rutile tin dioxide, S substituting for O, charge +1, spin 1/2, about C2v symmetry, nucleus: S with 3 Sn at 2.36 to 2.40 Å, part of the defect and with the most spin by r²SCAN on HSE06 geometries (remark: this charge is never the stable one; the isotropic part lacks core polarization) → isotropic ³³S hyperfine constant 60.8 MHz, b(³³S) [A∥ = a + 2b] 70.0 MHz
α-aluminum oxide, S substituting for O, charge +1, spin 1/2, about C2 symmetry, nucleus: S with 4 Al at 2.13 to 2.28 Å, part of the defect and with the most spin by HSE (remark: this charge is never the stable one; the isotropic part lacks core polarization) → isotropic ³³S hyperfine constant 25.4 MHz, b(³³S) [A∥ = a + 2b] 72.5 MHz
diamond cubic Si in Fd-3m, S on Si's site next to Te on Si's site, charge +1, spin 1/2, about Cs symmetry, nucleus: S with 3 Si at 2.29 to 2.31 Å, part of the defect, 2.31 Å from the atom with the most spin by DD-PBE0 on HSE06 geometries (remark: probably depends on the cell's size; sensitive to the k-mesh; the isotropic part lacks core polarization) → isotropic ³³S hyperfine constant 132 MHz, b(³³S) [A∥ = a + 2b] 1.65 MHz
low quartz (silica), complex formed by S substituting for O and Ge substituting for Si, charge -1, spin 1/2, about C1 symmetry, nucleus: S with 1 Si at 2.03 Å and 1 Ge at 2.39 Å, part of the defect, 2.39 Å from the atom with the most spin by HSE (remark: a lower, rearranged state exists; the isotropic part lacks core polarization) → isotropic ³³S hyperfine constant 49.6 MHz, b(³³S) [A∥ = a + 2b] 32.8 MHz